First-principles data

Calculations on a vacancy of O next to a vacancy of O in monoclinic HfO2 (P21/c) (on the O site with 3 Hf neighbours at a mean 2.08 Å and the O site with 3 Hf neighbours at a mean 2.08 Å, net spin 1 μB at charge +3 and 0 μB at charge +2) with r2SCAN meta-GGA (remark: the pair isn't bound at some charges; the host also self-traps holes; such values missed their lab check) yield a full width at half maximum of the emission band at 0 K for hole capture at charge +2 of 0.42 eV.
Calculations on a nearest-neighbor F_i–C_Si pair in 4H-silicon carbide (Si(h) site, total magnetization 0 μ_B (q = +1) and 1 μ_B (q = 0)) with DD-r²SCAN (remark: one charge is never the lowest (negative U); such values missed their lab check) yield an emission linewidth at 0 K for electron capture by the +1 charge state of 0.51 eV and a full width at half maximum of the emission band at 0 K for hole capture at charge 0 of 0.47 eV.
Calculations on As on Si's site next to C on O's site in alpha-quartz SiO2 (P3221) (net spin 1 μB at charge +2 and 0 μB at charge +1) with r2SCAN meta-GGA (remark: it has rearranged away from the named sites; the same atoms are lower as another defect; such values missed their lab check) yield an emission linewidth at 0 K for electron capture by the +2 charge state of 0.66 eV.
Calculations on a nearest-neighbor V_Ga–Hf_Ga pair in monoclinic gallium oxide (first Ga site 4-coordinate by O, mean 1.84 Å, second Ga site 4-coordinate by O, mean 1.84 Å, spin-only moments 2 μB (charge 0) and 1 μB (charge -1)) with DD-r²SCAN (remark: it has rearranged away from the named sites; one charge is never the lowest (negative U); such values missed their lab check) yield an emission linewidth at 0 K for electron capture by the 0 charge state of 0.57 eV.
With HSE06 hybrid DFT, we obtain for a nearest-neighbor V_Ga–Mg_Ga pair in wurtzite gallium nitride (P6_3mc, No. 186) (spin-polarized, total moment 1 μB at charge state +1 and 0 μB at charge state 0) (remark: such values missed their lab check) an emission linewidth at 0 K for electron capture by the +1 charge state of 0.43 eV and a full width at half maximum of the emission band at 0 K for hole capture at charge 0 of 0.32 eV.
Calculations on a nearest-neighbor H_i–Si_C pair in C (carbon) (Fd-3m, No. 227) (total spin moment of 1 μB in the 0 charge state and 0 μB in the -1 charge state, with a metastable structure in the -1 charge state) with HSE06 hybrid DFT (remark: the pair isn't bound at some charges; such values missed their lab check) yield an emission linewidth at 0 K for electron capture by the 0 charge state of 0.31 eV and a full width at half maximum of the emission band at 0 K for hole capture at charge -1 of 0.29 eV.
Calculations on a nearest-neighbor V_N–Ca_Al pair in wurtzite aluminum nitride (spin-polarized, total moment 1 μB at charge state -1 and 0 μB at charge state -2) with DD-r²SCAN (remark: a lower electronic state was found; such values missed their lab check) yield a full width at half maximum of the emission band at 0 K for hole capture at charge -2 of 0.49 eV.
Calculations on a Ru_Cd center in zinc-blende cadmium telluride (total spin moment of 1 μB in the +1 charge state and 2 μB in the 0 charge state, with a metastable structure in the 0 charge state) with DD-r²SCAN (remark: a lower electronic state was found; such values missed their lab check) yield an emission linewidth at 0 K for electron capture by the +1 charge state of 0.10 eV and a full width at half maximum of the emission band at 0 K for hole capture at charge 0 of 0.10 eV.
With HISS, we obtain for an Y_Sn center in tetragonal rutile tin dioxide (spin-polarized, total moment 2 μB at charge state +1 and 1 μB at charge state 0) (remark: such values missed their lab check) an emission linewidth at 0 K for electron capture by the +1 charge state of 0.54 eV.
Calculations on a N_O center in B1 magnesium oxide (spin-polarized, total moment 2 μB at charge state +1 and 1 μB at charge state 0) with HISS (remark: such values missed their lab check) yield an emission linewidth at 0 K for electron capture by the +1 charge state of 0.72 eV.
With HISS, we obtain for a nearest-neighbor O_i–Te_Si pair in diamond cubic silicon (spin-polarized, total moment 0 μB at charge state +2 and 1 μB at charge state +1) (remark: such values missed their lab check) an emission linewidth at 0 K for electron capture by the +2 charge state of 0.07 eV and a full width at half maximum of the emission band at 0 K for hole capture at charge +1 of 0.08 eV.
With HISS, we obtain for an Os_Ti center in tetragonal strontium titanate (spin-polarized, total moment 2 μB at charge state 0 and 1 μB at charge state -1) (remark: depends on the cell's size; may include a distortion of the host itself; such values missed their lab check) a full width at half maximum of the emission band at 0 K for hole capture at charge -1 of 0.51 eV.
Calculations on a Ti_Y center in C-type yttrium oxide (on Y bonded to 6 O at 2.28 Å on average, magnetization 1 μB per cell at charge 0 and 2 μB per cell at charge -1) with HISS (remark: a lower electronic state was found; the host also self-traps holes; such values missed their lab check) yield a full width at half maximum of the emission band at 0 K for hole capture at charge -1 of 0.67 eV.
Calculations on a nearest-neighbor H_i–Mg_Hf pair in ordered Hf0.5Zr0.5O2 (Pc, No. 7) (spin-polarized, total moment 1 μB at charge state -2 and 0 μB at charge state -3) with DD-r²SCAN (remark: one charge is never the lowest (negative U); a lower electronic state was found; the pair isn't bound at some charges; one vibration describes it poorly; the host also self-traps holes; such values missed their lab check) yield a full width at half maximum of the emission band at 0 K for hole capture at charge -3 of 0.52 eV.